DFT results

formula, symmetry, system, theory, result
tetragonal CaNiGeH, No. 129, "wavelength: 633, thickness: 10", DFT-PBEsol, least plasma energy over polarisations 1.93 eV; reflectance at 633 nm 50 %; plasmonic quality −ε1/ε2 at 633 nm 0.24; lightness L* 69; redness a* 9; yellowness b* 4
hexagonal BaSrMg₄, No. 186, "wavelength: 633, thickness: 10", DFT-PBE, least plasma energy over polarisations 2.49 eV; reflectance at 633 nm 64 %; plasmonic quality −ε1/ε2 at 633 nm 0.84; lightness L* 84; redness a* -1; yellowness b* 1
cubic KMoO₃, No. 221, -, DFT (r2SCAN), least plasma energy over polarisations 5.08 eV; share of sunlight that a flat surface absorbs 36 %; transmittance of daylight through a film 200 nm thick 41 %
3R-niobium(IV) selenide, -, "wavelength: 633, thickness: 10", DFT (r2SCAN), least plasma energy over polarisations 0.89 eV; width of the clear window above the lowest plasmon 0.41 eV; reflectance at 633 nm 29 %; plasmonic quality −ε1/ε2 at 633 nm 0.00; lightness L* 65; redness a* 1